orthorhombic YCo3 (No. 63) by DFT (r2SCAN) -> magnetization M 1.0 μB/atom; vs experiment: YCo3 (phase not stated): saturation moment per atom 0.38 μB (4.2 K, crystalline compound)
Cu5Mg4Te3O18 (C2/c) by r2SCAN+U -> magnetization M 0.0 μB/atom
monoclinic Tl3Pu2ZrTe6 (No. 12) by r2SCAN+rVV10 -> magnetization M 0.9 μB/atom
monoclinic In2U3Se6 (No. 12) by r2SCAN+rVV10 -> magnetization M 0.0 μB/atom
monoclinic Cs2Li2US4 (No. 12) by r2SCAN+rVV10 -> magnetization M 0.2 μB/atom
monoclinic C4H8CrO5 (No. 15) by r2SCAN+U+rVV10 -> magnetization M 0.0 μB/atom
rhombohedral Rb7N12Se (No. 148) by DFT (r2SCAN) -> magnetization M 0.2 μB/atom
orthorhombic BaCuMnTe3 (No. 63) by r2SCAN+rVV10 -> magnetization M 0.7 μB/atom
monoclinic Rb2Ba2IrO6 (No. 12) by DFT (r2SCAN) -> magnetization M 0.0 μB/atom
monoclinic La3RhSn3 (No. 12) by DFT (r2SCAN) -> magnetization M 0.0 μB/atom
monoclinic EuB8O11(OH)4 (No. 4) by DFT (r2SCAN) -> magnetization M 0.2 μB/atom
U4RuPt (P1) by DFT (r2SCAN) -> magnetization M 0.0 μB/atom